DFT results

When BeZnSTe (Cm, monoclinic) (-1.6% biaxial strain in the (001) plane) is calculated with r²SCAN (remark: doubtful), the direction-averaged hole mass mh (harmonic mean) is 0.335 m_0. We ran LDA on tantalum telluride (Ta2Te) (P-3m1, trigonal) and found that its crystal density is 14.05 g/cc, its average nearest-neighbor distance is 2.807 Å, its a-axis length is 3.241 Å, its c is 19.08 Å and its average distance from the Ta site to the atoms in its nearest-neighbour shell is 2.802 Å.